Crystal	Symmetry	Method	Result
triclinic Fe1 O12 Sb4	P1	r2SCAN+U	per-atom electron population of the occupied O(2p) states 5.0; occupied O 2p band center relative to the valence band maximum -2.41 eV
tetragonal In1 Li2 Te4 Tl1	I-4	r2SCAN+rVV10	per-atom electron population of the occupied Te(5s) states 1.7; occupied Te 5s band center relative to the valence band maximum -10.32 eV; per-atom electron population of the occupied Te(5p) states 4.6; occupied Te 5p band center relative to the valence band maximum -1.58 eV